First-principles data

RuPd₃P₅ (#7) / r2SCAN+rVV10 / formation energy with respect to competing phases 70 meV per atom / DOS at the Fermi level 0.22 per eV per atom
K₃Mn₅Al₂TiO₁₆ (#1) / r2SCAN+rVV10 / formation energy with respect to competing phases 39 meV per atom
GeTeSe (#14) / r2SCAN+rVV10 / formation energy with respect to competing phases 7 meV per atom
Ni₂Pd₃ (#139) / r²SCAN / formation energy with respect to competing phases 22 meV per atom / DOS at the Fermi level 0.83 per eV per atom